Simulation summary

When a nickel-for-platinum substitution (Ni_Pt) in Mg2 Pd1 Pt1 in Cmmm, No. 65 (1 in 8) is calculated with PBEsol, the density of states within about 0.4 eV of the Fermi level is 0.251 states/eV per atom.
We ran vdW-DF-cx on Al2 Ge4 La3 in C2/m, No. 12 and found that its density of states within about 0.4 eV of the Fermi level is 0.500 states/eV per atom.
We ran r2SCAN+SOC on Ta substituting for Y (site 2 of 2) in Y3Zn2Ga4 in C2/m (1 in 9) and found that its density of states within about 0.4 eV of the Fermi level is 0.422 states/eV per atom.
When a neutral Cu-on-Sb antisite (5-fold site) in BaPdCuSb2 in P4/nmm (30-atom cell) is calculated with HSEsol, the density of states within about 0.4 eV of the Fermi level is 0.330 states/eV per atom.
When Al16 Ni15 Si1 in Fm-3m, No. 225 is calculated with HSE06, the density of states within about 0.4 eV of the Fermi level is 0.262 states/eV per atom.
When a cobalt-for-niobium substitution (Co_Nb) in niobium monosulfide (NbS) in P3m1, No. 156 (1 in 18) is calculated with r2SCAN+rVV10, the density of states within about 0.4 eV of the Fermi level is 0.515 states/eV per atom.
When Sc3CP in Cmcm is calculated with HSE06 (remark: doubtful: the average over energy may be far from the value at the Fermi level itself, and can even change the other way), the density of states within about 0.4 eV of the Fermi level is 0.504 states/eV per atom.
We ran r2SCAN on ordered Mg0.25Zn0.75Cu in P4/mmm, No. 123 and found that its density of states within about 0.4 eV of the Fermi level is 0.247 states/eV per atom.